Computed values

When a surface Si atom (bonded to Cl and 2 Si, and to Cl of the adsorbate; 2.0 Å below the adsorbate-free surface's top heavy atom) beside reacted Cl2 (split into 2 × Cl (on Si)) on Si(100)-(2×1):Cl with Cl–Si–Si–Cl dimers (adsorbed at a surface density of 0.85 × 10¹⁴ per cm²) is calculated with HSE06 ΔSCF on r²SCAN+rVV10 geometries (remark: other products may be lower), the Si 2p3/2 BE (vs. E_vac of the adsorbate-free surface, one-point calibration to experiment) is 106.79 eV and the Si 2p3/2 CLS relative to the substrate component is 1.72 eV.

When a Si atom (bonded to 3 C and Cl) of intact adsorbed SiMe3Cl on surface-fluorinated (-111)-oriented monoclinic HfO2 (fluorine areal density 18.3 nm⁻²) (adsorbed at a surface density of 0.76 × 10¹⁴ per cm²) is calculated with HSE06 ΔSCF on r²SCAN+rVV10 geometries (remark: its lab check passed, but had no case like this; the surface is metastable, as it has a lower form; a bond of the surface opens), the Si 2p3/2 BE (vs. E_vac of the adsorbate-free surface, one-point calibration to experiment) is 108.19 eV.

When a surface Si atom (bonded to 3 Co and 3 Si, and to O of the adsorbate; 0.2 Å below the adsorbate-free surface's top heavy atom) beside intact adsorbed CF3COOH on bare CoSi2(111), ending in a Si-Co-Si trilayer (coverage 0.91 per nm²) is calculated with r²SCAN ΔSCF on r²SCAN+rVV10 geometries (remark: its lab check passed, but had no case like this; at best metastable, as a reacted form is lower), the Si 2p3/2 core-level binding energy relative to EF (calibrated against one experimental peak) is 99.75 eV, the Si 2p3/2 CLS relative to the substrate component is 0.36 eV, the initial-state Si 2p3/2 chemical shift referenced to the substrate signal is 0.43 eV and the final-state contribution to the Si 2p3/2 core-level shift relative to the substrate peak is -0.07 eV.

When a surface Si atom (bonded to 2 Si and 4 Ti, and to C of the adsorbate; level with the adsorbate-free surface's top heavy atom) beside intact adsorbed pyridine on clean C54 TiSi2(001) surface (adsorbed at a surface density of 0.64 × 10¹⁴ per cm²) is calculated with r²SCAN ΔSCF on r²SCAN+rVV10 geometries (remark: its lab check passed, but had no case like this; the thin slab distorts; the surface is metastable, as it has a lower form), the Si 2p3/2 core-level binding energy relative to EF (calibrated against one experimental peak) is 99.27 eV, the Si 2p3/2 CLS relative to the substrate component is 0.30 eV, the initial-state Si 2p3/2 chemical shift referenced to the substrate signal is 0.27 eV and the final-state contribution to the Si 2p3/2 core-level shift relative to the substrate peak is 0.03 eV.

We ran HSE06 ΔSCF on r²SCAN+rVV10 geometries on a surface Si atom (bonded to 3 N, and to C of the adsorbate; 0.2 Å below the adsorbate-free surface's top heavy atom; Si-N 1.72 to 1.81 Å, Si-adsorbate C 1.86 Å) beside reacted SiMe3(NMe2) (split into C4H11NSi (on N and Si), H (on N) and CH3 (on Si)) on clean β-Si3N4(0001) surface (adsorbed at a surface density of 0.67 × 10¹⁴ per cm²) (remark: its lab check passed, but had no case like this; the surface is metastable, as it has a lower form; other products may be lower) and found that its Si 2p3/2 BE (vs. E_vac of the adsorbate-free surface, one-point calibration to experiment) is 107.11 eV and its Si 2p3/2 CLS relative to the substrate component is 0.30 eV.

When a Si atom (in C6H14NSi; bonded to N and 2 C, and to O of the surface) of the adsorbed product of the step O-H* + SiMe3(NC4H8) → O-SiMe2(NC4H8)* + CH4 on α-cristobalite SiO2(101) with 4.9 Q³ silanols/nm² (adsorbed at a surface density of 0.61 × 10¹⁴ per cm²) is calculated with PBEsol ΔSCF on r²SCAN+rVV10 geometries (remark: its lab check passed, but had no case like this; the product may have lower forms), the Si 2p3/2 BE (vs. E_vac of the adsorbate-free surface, one-point calibration to experiment) is 106.90 eV and the Si 2p3/2 CLS relative to the substrate component is -1.50 eV.

We ran r²SCAN ΔSCF on r²SCAN+rVV10 geometries on a Si atom (in Cl3Si; bonded to 3 Cl, and to Cu of the surface) of reacted SiCl4 (split into Cl3Si (on Cu) and Cl (on Cu)) on bare Cu(111) (coverage 1.14 per nm²) (remark: its lab check passed, but had no case like this; other products may be lower) and found that its Si 2p3/2 core-level binding energy relative to EF (calibrated against one experimental peak) is 101.47 eV.

When a Si atom (bonded to 3 Cl and Si, and to 2 O of the surface) of intact adsorbed Si2Cl6 on amorphous InGaZnO4 surface at a coverage of 6.9 OH per nm² (adsorbed at a surface density of 0.86 × 10¹⁴ per cm²) is calculated with PBEsol ΔSCF on r²SCAN+rVV10 geometries (remark: its lab check passed, but had no case like this; one small patch, and a learned potential made the glass; the surface is metastable, as it has a lower form; at best metastable, as a reacted form is lower; a bond of the surface opens), the Si 2p3/2 BE (vs. E_vac of the adsorbate-free surface, one-point calibration to experiment) is 107.16 eV.

When a Si atom (bonded to N and 3 C) of gaseous trimethyl(pyrrolidino)silane (SiMe3(NC4H8)) (isolated molecular species) is calculated with r²SCAN ΔSCF on r²SCAN+rVV10 geometries, the Si 2p3/2 CEBE (vs. vacuum, calibrated to one measured line) is 105.70 eV, the XPS chemical shift of Si 2p3/2 vs. Si bonded to 4 H in SiH4(g) is -1.40 eV, the initial-state term of ΔEB(Si 2p3/2) relative to Si attached to 4 H in SiH4 gas is -0.73 eV and the Si 2p3/2 final-state shift (screening part only) vs. Si bonded to 4 H in SiH4(g) is -0.67 eV.

When a Si atom (bonded to N and 3 C) of intact adsorbed SiMe3(NMe2) on clean m-ZrO2(-111) (adsorbed at a surface density of 0.75 × 10¹⁴ per cm²) is calculated with PBEsol ΔSCF on r²SCAN+rVV10 geometries (remark: its lab check passed, but had no case like this), the Si 2p3/2 BE (vs. E_vac of the adsorbate-free surface, one-point calibration to experiment) is 106.08 eV.

We ran r²SCAN ΔSCF on r²SCAN+rVV10 geometries on a surface Si atom (bonded to 3 Ni, and to 2 O of the adsorbate; 0.3 Å above the adsorbate-free surface's top heavy atom) beside reacted O3 (split into O (on Si) and 2 × O (on Ni and Si)) on pristine (010) facet of Pnma NiSi (smallest lattice constant b) (adsorbed at a surface density of 0.89 × 10¹⁴ per cm²) (remark: its lab check passed, but had no case like this; the thin slab distorts; the surface is metastable, as it has a lower form; other products may be lower) and found that its Si 2p3/2 core-level binding energy relative to EF (calibrated against one experimental peak) is 100.77 eV, its Si 2p3/2 CLS relative to the substrate component is 1.20 eV, its initial-state Si 2p3/2 chemical shift referenced to the substrate signal is 0.82 eV and its final-state contribution to the Si 2p3/2 core-level shift relative to the substrate peak is 0.38 eV.

We ran r²SCAN ΔSCF on r²SCAN+rVV10 geometries on a Si atom (bonded to 3 Cl and Si; one of 2 alike) of intact adsorbed Si2Cl6 on p(2×2)-O/Ir(111) (0.25 ML, fcc hollow) (adsorbed at a surface density of 0.98 × 10¹⁴ per cm²) (remark: its lab check passed, but had no case like this; at best metastable, as a reacted form is lower) and found that its Si 2p3/2 core-level binding energy relative to EF (calibrated against one experimental peak) is 102.56 eV.

We ran HSE06 ΔSCF on r²SCAN+rVV10 geometries on a surface Si atom (bonded to H, Si and Ge, and to C of the adsorbate; 0.1 Å above the adsorbate-free surface's top heavy atom) beside reacted CO (inserted into a surface Ge-Si bond) on H/Si0.5Ge0.5(100)-(2×1) with two H per dimer, one on each atom (adsorbed at a surface density of 0.82 × 10¹⁴ per cm²) (remark: one random arrangement of the alloy; other products may be lower) and found that its Si 2p3/2 BE (vs. E_vac of the adsorbate-free surface, one-point calibration to experiment) is 104.25 eV and its Si 2p3/2 CLS relative to the substrate component is 0.25 eV.

We ran PBEsol ΔSCF on r²SCAN+rVV10 geometries on a Si atom (bonded to 3 C and Sb; one of 3 alike) of gaseous tris(trimethylsilyl)antimony (Sb(SiMe3)3) (isolated molecule) (remark: its lab check passed, but lacked some of these elements) and found that its Si 2p3/2 CEBE (vs. vacuum, calibrated to one measured line) is 105.40 eV and its XPS chemical shift of Si 2p3/2 vs. Si bonded to 4 H in SiH4(g) is -1.70 eV.

When a Si atom (bonded to O and 3 C) of intact adsorbed SiMe3(OH) on amorphous Al2O3 surface at a coverage of 7.2 OH per nm² (adsorbed at a surface density of 0.90 × 10¹⁴ per cm²) is calculated with HSE06 ΔSCF on r²SCAN+rVV10 geometries (remark: its lab check passed, but had no case like this; one small patch, and a learned potential made the glass; the surface is metastable, as it has a lower form), the Si 2p3/2 BE (vs. E_vac of the adsorbate-free surface, one-point calibration to experiment) is 107.15 eV.

We ran PBEsol ΔSCF on r²SCAN+rVV10 geometries on a Si atom (in ClH2Si; bonded to 2 H and Cl, and to Ti of the surface) of reacted SiH2Cl2 (split into ClH2Si (on Ti) and Cl (on Ti)) on clean (100) surface of TiN (adsorbed at a surface density of 0.86 × 10¹⁴ per cm²) (remark: its lab check passed, but had no case like this; other products may be lower) and found that its Si 2p3/2 core-level binding energy relative to EF (calibrated against one experimental peak) is 100.16 eV.